Calculated properties

PET-MAD-S 1.6 (machine-learned potential) run on YRhAu2 (space group P4/mmm, tetragonal), neutral boron interstitial defect (B_i), 32-atom cell, from the pure elements finished: formation enthalpy = -0.02 eV